Calculated properties

## non-crystalline Si3N4 with 4.3 surface NH2 and 4.3 surface NH per square nanometer, hydridodimethylaluminium adsorbed, 1.16 nm² supercell
r²SCAN+rVV10 results
remark: one patch of a glass that a learned potential made; the slab has a lower form
minimum Al(molecule)–N(surface) distance: 2.03 Å
net Bader charge of the adsorbed molecule: 0.01 e